First-principles data

We ran r²SCAN shifted to the HSE06 gap on RaCa2MgSi2O8 (P-3) and found that its refractive index for 589 nm light polarised normal to the c axis is 1.76 and its refractive index n_c at 589 nm is 1.79.
We ran r²SCAN shifted to the HSE06 gap on monoclinic La2Ag2As3 (C2/m) and found that its index of refraction for 589 nm light polarized perpendicular to the bc-plane is 3.58, its refractive index n_b at 589 nm is 4.33 and its refractive index n_c at 589 nm is 4.63.
We ran r²SCAN+rVV10 shifted to the HSE06 gap on tetragonal Cs2PtI2Cl4 (I4/mmm) and found that its refractive index for 589 nm light polarised normal to the c axis is 2.10 and its refractive index n_c at 589 nm is 0.36.
We ran r²SCAN+U+rVV10 shifted to the HSE06 gap on TlFe2Br6Cl2 (P-3) and found that its refractive index for 589 nm light polarised normal to the c axis is 3.03 and its refractive index n_c at 589 nm is 2.94.